Relaxed structures from a DFT study of these cases:
- N on O's site with added H near the interface of amorphous SiO2 on β-Ga2O3(-201)
- N on O's site near the interface of amorphous SiO2 on β-Ga2O3(-201)

They can include metastable forms and reference structures, such as a clean host or a free molecule. Learned potentials proposed many of the starting structures, and made any amorphous part.

A periodic cell (Ga60HNO155Si33, charge +1, net moment 1 μB), relaxed in r2SCAN:
250
Lattice="10.5862 0 0 0.3246 10.5813 0 0 0 27.0751" pbc="T T T"
Ga 4.097 6.822 0.303
Ga 7.995 0.584 0.367
Ga 10.264 2.879 0.64
Ga 1.761 4.75 0.689
O 9.783 1.096 0.837
O 3.513 5.153 0.853
O 5.821 7.162 0.902
O 8.051 9.384 0.891
O 8.972 6.528 1.049
O 1.425 3.018 1.129
O 2.071 0.318 1.221
Ga 6.377 8.828 1.311
O 10.766 8.875 1.263
O 6.944 1.627 1.412
O 3.035 7.987 1.386
O 4.115 2.367 1.481
O 6.293 4.465 1.464
O 5.136 10.099 1.523
O 9.071 3.847 1.578
O 0.837 5.96 1.698
Ga 4.557 4.076 2.218
Ga 0.15 0.069 2.277
Ga 5.318 1.2 2.336
Ga 7.443 3.224 2.303
Ga 6.582 6.095 2.329
Ga 9.035 8.447 2.266
Ga 2.474 2.081 2.409
Ga 1.475 7.537 2.427
Ga 3.523 9.597 2.411
Ga 9.693 5.448 2.533
O 7.2 7.988 2.975
O 0.789 1.508 3.322
O 1.707 9.302 3.332
O 9.524 10.041 3.265
O 2.982 3.663 3.413
O 7.955 5.306 3.449
O 5.082 5.665 3.398
O 10.044 7.277 3.414
O 3.485 0.728 3.462
O 5.783 2.858 3.459
O 6.36 0.094 3.648
O 8.526 2.269 3.665
O 10.708 4.371 3.747
O 4.529 8.534 3.687
O 2.311 6.531 3.8
Ga 8.033 0.592 4.171
Ga 10.226 2.668 4.2
Ga 1.839 4.808 4.224
Ga 4.041 6.863 4.257
Ga 6.194 9.033 4.251
Ga 1.54 9.407 5.22
Ga 3.403 0.919 5.299
Ga 5.594 3.057 5.262
Ga 7.773 5.206 5.285
Ga 9.939 7.311 5.277
O 5.077 1.394 5.893
O 7.273 3.544 5.879
O 9.454 5.649 5.902
O 1.026 7.762 5.874
O 3.207 9.827 5.868
O 0.05 0.022 6.012
O 6.584 6.399 6.027
O 8.733 8.506 5.991
O 7.882 0.709 6.058
O 2.241 2.119 6.082
O 10.082 2.8 6.078
O 4.437 4.225 6.093
O 1.675 4.903 6.096
O 3.849 7.013 6.11
O 6.017 9.152 6.083
Ga 9.396 10.035 7.035
Ga 6.098 0.35 7.118
Ga 0.679 1.543 7.081
Ga 8.295 2.447 7.082
Ga 2.874 3.649 7.093
Ga 10.497 4.533 7.092
Ga 5.051 5.773 7.083
Ga 2.082 6.648 7.081
Ga 7.208 7.915 7.079
Ga 4.238 8.778 7.106
O 9.497 1.2 8.1
O 1.091 3.304 8.15
O 3.276 5.385 8.114
O 0.543 6.055 8.136
O 5.455 7.539 8.095
O 2.7 8.172 8.138
O 7.629 9.671 8.074
O 4.867 10.319 8.136
O 6.742 1.885 8.172
O 8.936 3.955 8.165
O 1.686 0.471 8.333
O 6.072 4.728 8.34
O 8.243 6.836 8.305
O 10.417 8.939 8.262
O 3.865 2.584 8.393
Ga 9.95 7.26 8.82
Ga 3.367 0.899 8.948
Ga 5.537 3.068 8.942
Ga 7.763 5.165 8.885
Ga 1.517 9.37 8.852
Ga 5.288 7.67 9.94
Ga 7.493 9.79 9.929
Ga 9.351 1.323 9.965
Ga 0.957 3.429 10.008
Ga 3.139 5.479 9.955
H 7.659 2.883 10.204
O 6.993 8.098 10.443
O 9.212 10.197 10.411
O 4.794 5.999 10.502
O 0.448 1.76 10.553
O 2.641 3.84 10.625
O 2.014 6.718 10.736
O 9.842 7.295 10.685
O 4.197 8.915 10.721
O 1.378 9.418 10.723
O 6.041 0.338 10.805
O 3.163 1.03 10.811
O 5.488 3.25 10.821
O 7.646 5.226 10.771
N 8.162 2.445 10.968
O 10.376 4.545 10.952
Ga 8.004 7.004 11.593
Ga 10.246 9.154 11.615
Ga 0.479 6.149 11.695
Ga 2.691 8.257 11.67
Ga 1.446 0.792 11.846
Ga 5.752 4.932 11.785
Ga 4.818 10.446 11.871
Ga 6.538 1.833 11.966
Ga 3.644 2.815 12.005
Ga 8.781 4.036 11.953
O 8.69 8.606 12.49
O 6.387 6.463 12.642
O 2.972 10.027 12.632
O 10.44 0.144 12.674
O 4.848 1.561 12.756
O 0.746 7.854 12.824
O 2 2.292 12.925
O 4.229 4.434 12.87
O 9.004 5.909 12.941
O 1.442 5.154 13.011
O 3.631 7.311 13.019
O 6.994 3.685 13.173
O 5.698 9.366 13.188
O 9.732 2.972 13.334
O 7.552 0.693 13.355
Ga 9.279 1.211 13.54
Ga 7.483 9.467 13.523
Ga 3.111 5.687 13.614
Ga 0.877 3.527 13.699
Ga 5.399 7.615 13.713
Si 8.43 6.562 14.401
O 7.385 7.828 14.529
Si 0.581 7.868 14.455
Si 6.996 3.881 14.817
O 0.915 9.378 14.936
O 9.785 7.246 15.025
O 1.672 6.843 15.067
O 7.826 5.248 15.167
O 0.753 4.158 15.421
O 4.816 7.219 15.387
O 9.359 0.528 15.495
O 7.675 2.542 15.49
O 5.523 3.978 15.511
O 3.149 5.141 15.646
Si 1.507 5.464 15.945
Si 0.569 10.446 16.089
O 1.224 1.132 16.285
Si 8.118 1.284 16.384
O 3.27 2.781 16.414
Si 4.198 4.097 16.409
Si 4.859 8.02 16.747
O 6.935 0.284 16.831
O 3.925 9.377 16.81
O 6.395 8.452 17.116
Si 2.168 2.013 17.311
O 0.938 5.9 17.362
O 0.454 9.585 17.424
O 8.943 1.701 17.686
O 4.476 4.574 17.933
O 4.249 7.145 17.985
Si 6.786 9.754 17.978
O 3.072 1.063 18.225
O 8.096 4.112 18.159
O 1.313 2.948 18.319
Si 3.837 10.109 18.271
Si 10.755 6.255 18.746
O 9.136 6.403 18.681
Si 4.866 5.909 18.813
O 6.471 6.109 18.79
O 5.399 10.119 18.789
Si 8.46 2.704 18.857
Si 0.99 9.211 18.925
O 8.027 9.501 18.991
Si 7.894 5.438 19.081
O 2.581 9.446 19.087
O 0.746 7.658 19.248
O 7.089 2.146 19.52
Si 0.633 3.439 19.727
O 0.542 5.052 19.74
O 9.729 2.811 19.841
O 10.562 10.095 19.836
O 4.295 5.903 20.323
Si 9.013 9.774 20.265
O 7.898 4.941 20.617
Si 6.934 1.528 21.029
O 1.42 3.037 21.049
O 8.094 0.422 21.099
O 5.476 0.868 21.243
O 9.115 8.528 21.292
O 3.308 10.273 21.708
Si 4.387 5.585 21.933
O 7.318 2.715 22.048
Si 7.294 4.334 22.003
O 5.732 4.713 22.137
Si 4.137 0.798 22.155
O 3.551 2.284 22.188
Si 2.343 3.323 22.345
O 3.028 4.786 22.331
O 0.887 8.776 22.529
Si 9.826 8.638 22.759
Si 2.164 9.767 22.814
O 4.513 6.868 22.916
O 8.263 4.903 23.151
O 1.193 0.575 23.294
O 9.275 9.99 23.482
O 9.315 7.327 23.563
O 4.579 0.475 23.673
O 1.464 3.086 23.71
O 3.07 9.176 24.011
Si 8.264 6.201 24.12
O 6.726 6.616 24.243
Si 0.918 1.711 24.388
Si 5.216 7.159 24.385
Si 4.409 9.875 24.643
O 9.923 1.588 24.728
O 5.525 8.736 24.676
Si 8.995 0.227 24.878
O 7.676 0.705 25.648
O 8.717 5.778 25.595
O 4.272 6.641 25.576
O 1.661 1.417 25.814
O 9.929 9.681 25.895
O 4.08 10.471 26.114
O 0.236 7.211 26.303
O 1.807 9.359 26.325
Si 2.256 0.158 26.662
O 10.711 4.616 26.708
Si 0.373 8.764 26.685
Si 9.786 6.023 26.757

A periodic cell (Ga60HNO155Si33), relaxed in r2SCAN:
250
Lattice="10.5862 0 0 0.3246 10.5813 0 0 0 27.0751" pbc="T T T"
Ga 4.095 6.85 0.315
Ga 7.993 0.603 0.384
Ga 10.264 2.894 0.661
Ga 1.759 4.769 0.699
O 9.785 1.109 0.84
O 3.513 5.173 0.84
O 5.823 7.186 0.901
O 8.048 9.402 0.897
O 1.431 3.03 1.119
O 8.963 6.541 1.056
O 2.071 0.331 1.224
Ga 6.374 8.85 1.335
O 10.761 8.89 1.269
O 6.939 1.652 1.415
O 3.029 8.01 1.391
O 4.116 2.386 1.483
O 6.295 4.482 1.461
O 5.132 10.123 1.528
O 9.067 3.868 1.579
O 0.829 5.986 1.691
Ga 4.559 4.096 2.221
Ga 0.151 0.083 2.291
Ga 7.441 3.245 2.32
Ga 6.585 6.112 2.329
Ga 9.032 8.466 2.279
Ga 5.317 1.221 2.352
Ga 2.476 2.102 2.415
Ga 1.472 7.554 2.441
Ga 3.523 9.617 2.429
Ga 9.69 5.467 2.548
O 7.202 8.002 2.979
O 0.788 1.532 3.317
O 1.704 9.322 3.337
O 9.522 10.059 3.269
O 2.979 3.688 3.402
O 5.076 5.687 3.383
O 10.041 7.292 3.419
O 3.485 0.751 3.467
O 5.783 2.881 3.464
O 7.951 5.314 3.453
O 6.371 0.102 3.64
O 8.535 2.277 3.66
O 10.717 4.378 3.736
O 4.542 8.543 3.677
O 2.319 6.538 3.791
Ga 8.035 0.608 4.191
Ga 10.228 2.683 4.221
Ga 1.841 4.822 4.241
Ga 4.044 6.878 4.266
Ga 6.198 9.048 4.268
Ga 1.532 9.432 5.237
Ga 3.398 0.945 5.315
Ga 5.59 3.084 5.274
Ga 7.769 5.227 5.3
Ga 9.928 7.334 5.292
O 3.211 9.842 5.85
O 5.084 1.411 5.876
O 7.278 3.557 5.872
O 9.459 5.66 5.89
O 1.025 7.774 5.855
O 0.039 0.051 6.008
O 6.574 6.429 6.01
O 8.717 8.534 5.98
O 7.88 0.731 6.066
O 2.229 2.149 6.07
O 10.078 2.819 6.088
O 4.426 4.262 6.074
O 1.667 4.921 6.102
O 3.842 7.037 6.106
O 6.01 9.175 6.086
Ga 6.089 0.375 7.133
Ga 0.678 1.565 7.104
Ga 8.292 2.466 7.104
Ga 2.87 3.676 7.103
Ga 10.492 4.551 7.116
Ga 5.041 5.803 7.09
Ga 2.075 6.673 7.088
Ga 7.196 7.939 7.091
Ga 4.228 8.807 7.121
Ga 9.386 10.058 7.054
O 9.497 1.217 8.116
O 3.269 5.417 8.114
O 0.534 6.081 8.133
O 5.448 7.557 8.09
O 2.683 8.199 8.116
O 7.616 9.689 8.081
O 4.854 10.357 8.117
O 6.734 1.91 8.168
O 1.084 3.315 8.164
O 8.927 3.979 8.164
O 10.418 8.948 8.236
O 1.701 0.481 8.318
O 6.078 4.744 8.314
O 8.248 6.843 8.278
O 3.875 2.611 8.353
Ga 9.941 7.284 8.83
Ga 5.53 3.098 8.944
Ga 7.755 5.187 8.897
Ga 1.511 9.39 8.867
Ga 3.372 0.938 8.97
Ga 9.377 1.309 10.003
Ga 0.964 3.404 10.045
Ga 3.121 5.531 9.968
Ga 5.274 7.678 9.952
Ga 7.46 9.795 9.951
H 7.662 2.857 10.215
O 7.001 8.075 10.413
O 9.192 10.187 10.398
O 4.809 5.986 10.478
O 0.475 1.731 10.587
O 2.635 3.886 10.616
O 9.825 7.286 10.684
O 4.186 8.921 10.678
O 1.325 9.418 10.703
O 5.999 0.312 10.833
O 3.196 1.143 10.786
O 5.5 3.25 10.81
O 7.642 5.225 10.772
O 2.023 6.77 10.768
N 8.161 2.43 10.987
O 10.375 4.543 10.965
Ga 7.99 7.005 11.602
Ga 10.232 9.16 11.619
Ga 0.489 6.166 11.686
Ga 2.701 8.372 11.736
Ga 5.746 4.928 11.787
Ga 1.514 0.711 11.909
Ga 4.688 10.449 11.944
Ga 6.509 1.795 11.953
Ga 3.632 2.791 11.962
Ga 8.772 4.037 11.963
O 8.665 8.611 12.48
O 6.374 6.466 12.645
O 10.413 0.142 12.674
O 2.958 10.008 12.69
O 4.842 1.575 12.778
O 0.704 7.856 12.834
O 1.995 2.306 12.923
O 4.225 4.411 12.851
O 1.419 5.164 13.024
O 8.982 5.913 12.952
O 3.642 7.286 13.011
O 6.991 3.708 13.177
O 5.684 9.361 13.196
O 7.535 0.698 13.376
O 9.714 2.982 13.354
Ga 9.263 1.218 13.516
Ga 7.461 9.47 13.516
Ga 3.108 5.668 13.559
Ga 0.871 3.521 13.695
Ga 5.376 7.618 13.717
Si 8.416 6.567 14.408
O 7.378 7.836 14.539
Si 0.558 7.874 14.46
Si 6.983 3.898 14.814
O 9.771 7.236 15.044
O 0.866 9.381 14.956
O 1.658 6.868 15.08
O 7.81 5.259 15.187
O 0.748 4.164 15.421
O 4.823 7.226 15.408
O 9.341 0.548 15.509
O 7.653 2.564 15.507
O 5.509 3.992 15.511
O 3.139 5.153 15.639
Si 1.498 5.478 15.928
Si 0.547 10.465 16.088
O 1.207 1.15 16.287
Si 8.102 1.302 16.384
O 3.262 2.797 16.433
Si 4.184 4.117 16.402
O 6.918 0.308 16.85
Si 4.853 8.038 16.755
O 3.92 9.395 16.823
O 6.386 8.472 17.143
Si 2.15 2.028 17.309
O 0.935 5.896 17.36
O 0.443 9.624 17.442
O 8.922 1.715 17.697
O 4.469 4.597 17.93
O 4.24 7.172 18.003
Si 6.772 9.78 17.991
O 3.042 1.076 18.237
O 8.073 4.127 18.17
O 1.294 2.959 18.328
Si 3.824 10.126 18.279
Si 10.747 6.267 18.731
O 9.126 6.417 18.678
Si 4.854 5.926 18.811
O 6.46 6.129 18.808
O 5.385 10.15 18.805
Si 8.441 2.718 18.861
Si 0.984 9.226 18.927
O 8.012 9.528 19.01
Si 7.884 5.457 19.084
O 2.576 9.454 19.102
O 0.733 7.671 19.239
O 7.073 2.163 19.538
Si 0.613 3.459 19.727
O 0.524 5.072 19.742
O 9.708 2.831 19.848
O 10.561 10.102 19.858
O 4.284 5.91 20.326
Si 9.009 9.793 20.275
O 7.894 4.965 20.626
Si 6.936 1.544 21.045
O 8.105 0.447 21.114
O 1.39 3.065 21.06
O 5.488 0.866 21.276
O 9.099 8.546 21.305
O 3.309 10.277 21.713
Si 4.382 5.596 21.933
Si 7.292 4.354 22.008
O 3.542 2.3 22.142
O 7.316 2.734 22.062
O 5.728 4.727 22.144
Si 4.128 0.814 22.156
Si 2.336 3.337 22.338
O 3.025 4.798 22.339
O 0.879 8.787 22.535
Si 9.817 8.655 22.768
Si 2.158 9.777 22.814
O 4.509 6.88 22.915
O 8.258 4.921 23.16
O 1.186 0.59 23.282
O 9.273 10.008 23.493
O 9.309 7.344 23.573
O 4.531 0.526 23.693
O 1.478 3.091 23.716
O 3.058 9.19 24.016
Si 8.26 6.217 24.132
O 6.721 6.633 24.251
Si 0.927 1.716 24.391
Si 5.214 7.187 24.38
O 5.531 8.771 24.623
Si 4.398 9.893 24.642
O 9.934 1.599 24.737
Si 8.998 0.244 24.891
O 8.712 5.791 25.604
O 4.271 6.697 25.581
O 7.68 0.729 25.659
O 1.683 1.413 25.805
O 9.926 9.693 25.902
O 4.083 10.453 26.128
O 0.225 7.225 26.305
O 1.801 9.366 26.329
Si 2.26 0.157 26.672
O 10.708 4.631 26.713
Si 0.367 8.775 26.695
Si 9.782 6.035 26.771

A periodic cell (Ga60HNO155Si33), relaxed in r2SCAN:
250
Lattice="10.5862 0 0 0.3246 10.5813 0 0 0 27.0751" pbc="T T T"
Ga 4.097 6.854 0.303
Ga 8.001 0.605 0.381
Ga 10.272 2.895 0.646
Ga 1.765 4.773 0.688
O 9.792 1.112 0.845
O 3.518 5.178 0.841
O 5.825 7.187 0.897
O 8.051 9.405 0.898
O 1.435 3.037 1.124
O 8.971 6.539 1.052
O 2.072 0.342 1.225
Ga 6.376 8.852 1.323
O 10.765 8.887 1.266
O 6.957 1.65 1.431
O 3.034 8.016 1.384
O 4.132 2.389 1.484
O 6.305 4.483 1.46
O 5.138 10.128 1.527
O 9.083 3.86 1.591
O 0.84 5.979 1.699
Ga 4.568 4.102 2.216
Ga 0.163 0.086 2.285
Ga 7.451 3.25 2.324
Ga 6.59 6.116 2.322
Ga 9.038 8.46 2.267
Ga 5.328 1.223 2.353
Ga 2.485 2.101 2.408
Ga 1.478 7.56 2.428
Ga 3.528 9.622 2.423
Ga 9.7 5.464 2.542
O 7.206 7.999 2.973
O 0.793 1.535 3.328
O 1.707 9.329 3.332
O 9.535 10.054 3.261
O 2.993 3.685 3.397
O 5.083 5.69 3.379
O 10.039 7.285 3.416
O 3.491 0.757 3.467
O 5.803 2.887 3.476
O 7.955 5.307 3.451
O 6.373 0.101 3.639
O 8.538 2.284 3.685
O 4.544 8.547 3.67
O 0.135 4.386 3.755
O 2.326 6.547 3.781
Ga 8.044 0.598 4.164
Ga 10.235 2.687 4.223
Ga 1.858 4.828 4.213
Ga 4.05 6.883 4.257
Ga 6.202 9.045 4.259
Ga 1.527 9.444 5.233
Ga 3.398 0.95 5.315
Ga 5.608 3.08 5.286
Ga 7.765 5.236 5.292
Ga 9.93 7.334 5.284
O 1.028 7.779 5.838
O 3.208 9.846 5.842
O 5.09 1.407 5.875
O 7.299 3.57 5.918
O 9.455 5.656 5.899
O 0.035 0.069 6.013
O 7.888 0.709 6.043
O 6.566 6.429 5.999
O 8.71 8.529 5.957
O 2.229 2.157 6.08
O 10.056 2.856 6.111
O 4.434 4.26 6.063
O 1.7 4.919 6.08
O 3.838 7.038 6.097
O 5.999 9.172 6.077
Ga 8.28 2.382 7.044
Ga 10.587 4.579 7.023
Ga 9.383 10.033 7.045
Ga 6.071 0.359 7.142
Ga 0.687 1.568 7.129
Ga 2.908 3.664 7.117
Ga 5.027 5.805 7.082
Ga 2.086 6.689 7.087
Ga 7.182 7.949 7.078
Ga 4.221 8.806 7.121
O 9.483 1.258 8.114
O 6.754 1.896 8.145
O 3.264 5.407 8.111
O 0.53 6.089 8.09
O 5.44 7.54 8.089
O 2.68 8.204 8.108
O 7.613 9.681 8.065
O 4.845 10.348 8.112
O 1.062 3.322 8.169
O 8.252 6.848 8.237
O 10.428 8.933 8.204
O 1.714 0.474 8.308
O 8.911 4.065 8.291
O 6.066 4.717 8.281
O 3.913 2.595 8.36
Ga 9.943 7.279 8.832
Ga 1.507 9.392 8.872
Ga 3.381 0.929 8.995
Ga 5.579 3.067 8.986
Ga 7.608 5.324 8.981
H 9.393 3.881 9.12
Ga 9.302 1.312 10.009
Ga 3.136 5.507 9.981
Ga 5.251 7.655 9.97
Ga 7.449 9.76 9.958
Ga 1.019 3.34 10.085
O 9.196 10.143 10.333
O 6.998 8.025 10.368
O 0.461 1.679 10.544
O 4.833 5.941 10.47
O 2.676 3.848 10.61
O 2.006 6.731 10.743
O 9.808 7.258 10.673
O 4.16 8.9 10.668
O 1.313 9.376 10.693
O 5.956 0.297 10.771
O 3.166 1.124 10.797
O 5.535 3.244 10.826
O 10.332 4.51 10.835
O 7.63 5.222 10.807
N 8.275 2.26 11.284
Ga 10.219 9.153 11.628
Ga 0.462 6.127 11.661
Ga 7.957 7.021 11.654
Ga 2.672 8.347 11.735
Ga 1.485 0.682 11.935
Ga 6.473 1.783 11.889
Ga 5.73 4.896 11.875
Ga 3.597 2.772 12.018
Ga 8.736 4.034 11.985
Ga 4.676 10.424 11.957
O 8.625 8.634 12.447
O 6.342 6.482 12.641
O 10.376 0.14 12.654
O 2.944 9.981 12.69
O 4.826 1.557 12.761
O 0.696 7.838 12.815
Ga 9.087 1.395 12.891
O 1.954 2.293 12.922
O 4.172 4.406 12.878
O 1.384 5.113 12.977
O 8.971 5.922 12.951
O 3.631 7.261 12.98
O 6.944 3.762 13.203
O 5.707 9.344 13.172
O 7.485 0.685 13.446
O 9.698 3.078 13.408
Ga 3.044 5.678 13.585
Ga 7.486 9.482 13.593
Ga 5.352 7.63 13.716
Ga 0.846 3.499 13.758
Si 8.433 6.551 14.438
O 7.399 7.821 14.55
Si 0.574 7.864 14.45
Si 6.992 3.879 14.852
O 1.684 6.815 15.014
O 9.801 7.209 15.048
O 0.896 9.353 14.952
O 7.824 5.249 15.212
O 4.798 7.256 15.398
O 7.662 2.55 15.52
O 5.512 3.98 15.546
O 0.777 4.166 15.468
O 9.262 0.355 15.639
O 3.157 5.151 15.693
Si 1.523 5.483 15.964
Si 0.497 10.421 16.094
O 1.149 1.135 16.284
Si 8.101 1.253 16.369
O 3.247 2.767 16.44
Si 4.183 4.08 16.435
Si 4.833 8.04 16.764
O 6.843 0.35 16.876
O 3.888 9.384 16.852
O 6.36 8.483 17.152
Si 2.105 2 17.294
O 0.942 5.974 17.363
O 0.54 9.541 17.441
O 8.886 1.712 17.702
O 4.47 4.556 17.966
O 4.224 7.135 17.985
Si 6.74 9.803 17.994
O 2.977 1.051 18.247
O 8.073 4.146 18.169
O 1.273 2.959 18.313
Si 3.799 10.115 18.308
Si 10.744 6.284 18.749
O 9.123 6.436 18.684
Si 8.422 2.725 18.846
Si 4.852 5.909 18.811
O 6.454 6.136 18.805
O 5.358 10.15 18.83
Si 1.003 9.203 18.951
O 7.991 9.54 19.006
Si 7.882 5.471 19.083
O 2.593 9.421 19.172
O 0.733 7.661 19.319
O 7.049 2.203 19.548
Si 0.594 3.449 19.712
O 0.514 5.062 19.727
O 9.687 2.835 19.847
O 10.556 10.107 19.835
O 4.286 5.914 20.329
Si 9.003 9.81 20.252
O 7.886 4.987 20.629
Si 6.938 1.563 21.043
O 8.109 0.469 21.099
O 1.381 3.065 21.05
O 5.492 0.882 21.291
O 9.089 8.571 21.299
O 3.31 10.294 21.726
Si 4.378 5.6 21.931
Si 7.289 4.364 22.004
O 7.319 2.745 22.074
Si 4.13 0.83 22.162
O 3.534 2.312 22.155
O 5.724 4.734 22.158
Si 2.324 3.347 22.326
O 3.016 4.807 22.337
O 0.874 8.802 22.535
Si 9.811 8.674 22.754
Si 2.155 9.789 22.814
O 4.503 6.886 22.916
O 8.256 4.936 23.158
O 1.177 0.596 23.294
O 9.271 10.027 23.491
O 9.303 7.367 23.571
O 4.531 0.537 23.702
O 1.465 3.105 23.71
O 3.051 9.201 24.022
Si 8.258 6.234 24.121
O 6.719 6.647 24.26
Si 0.923 1.732 24.389
Si 5.209 7.193 24.375
O 5.521 8.776 24.637
Si 4.393 9.903 24.642
O 9.932 1.611 24.756
Si 8.995 0.255 24.889
O 8.716 5.804 25.595
O 4.266 6.694 25.577
O 7.679 0.738 25.664
O 1.68 1.435 25.809
O 9.916 9.697 25.904
O 4.08 10.465 26.131
O 0.235 7.228 26.307
O 1.795 9.383 26.331
Si 2.257 0.174 26.667
O 10.71 4.633 26.711
Si 0.366 8.781 26.688
Si 9.784 6.04 26.758
